Crystal & Case & Theory & Remark & Result \\
\hline
H at an interstitial site near the interface of nitrided SiO2 on 4H-SiC(11-20) & 0.2 Å into the 4H-SiC from interface 1, bonded to 1 N at charge +1, bonded to 1 Si at charge -1 & r²SCAN & one site in one model; one charge is only metastable; the same calculation in HSE06 missed its lab check & position of the +1/0 charge transition level relative to the valence-band maximum of 4H-SiC 3.51 eV \\
interstitial carbon close to the interface of Al2O3 with the (0001) face of 4H-SiC & 0.5 Å inside the a-Al2O3 layer from interface 2, the (000-1) C face of 4H-SiC, (1 C, 3 Si) bonding in the +2 charge state, (2 Al, 1 C, 1 Si) in the -4 charge state & HISS & one site in one model; includes a wider rearrangement of the stack; its depth differs with its charge; the same calculation in HSE06 missed its lab check & position of the +2/0 charge transition level relative to the valence-band maximum of 4H-SiC 1.17 eV \\